Calculated properties

| Crystal | Symmetry | Case | Functional | Remark | Result |
|---|---|---|---|---|---|
| Ir(111)-(2×2)-O (θ = 1/4, fcc sites) | - | Si atom (bonded to 2 H, and to O and Ir of the surface) of intact adsorbed SiH2, coverage 0.98 per nm² | r2SCAN ΔSCF on r2SCAN+rVV10 geometries | its lab check passed, but had no case like this; at best metastable, as a reacted form is lower; a bond of the surface opens | Si 2p3/2 core-electron binding energy (CEBE) from E_F on a scale anchored to one measured line 99.44 eV |
| diamond cubic Si | Fd-3m | interstitial Ti, charge +1, spin 3/2, about Td symmetry, nucleus: Si with 4 Si at 2.33 to 2.42 Å and 1 Ti at 2.47 Å, 2.47 Å from the atom with the most spin, mean of 4 alike | r2SCAN on HSE06 geometries | the isotropic part lacks core polarization | ²⁹Si Fermi contact term 9.26 MHz; anisotropic ²⁹Si hyperfine constant b (A∥ = a + 2b) -1.15 MHz |